First-principles data

Task: estimate the PBE0-D3(BJ)/SMD//B3LYP-D4 result for the aqueous cleavage of the Ti-N bond of Ti(NH2)3-NHTi(NH2)3 (a cluster model of a nitrogen-rich nitride of Ti) by water (3 further explicit waters, in pure water, hydrolysis) (remark: this method missed its lab check; the change with temperature is unreliable; the metal has fewer neighbors than in many solids, so may react far more easily than its film; the metal may hold too few waters; ωB97M-V's barriers on metals are below measured ones; forms with a further bridge, which can be much lower, were left out).
Answer: log10 k (Eyring, per bond, k in s⁻¹, 80 °C, pure water) 8.6 and log10 k (Eyring, per bond, k in s⁻¹, 160 °C, pure water) 9.4

Q: What does PBE0-D3(BJ)/SMD//B3LYP-D4 give for the Si–H hydrolysis step for SiH(SiH₃)₂-H in water, facilitated by NH₃ (silicon cluster model) (3 further explicit waters, etchant at 1 mol/L, associative path) (remark: this method missed its lab check; the change with temperature is unreliable)?
A: The lg(k/s⁻¹) per bond from Eyring theory at 80 °C and c(etchant) = 1 mol/L is -1.0.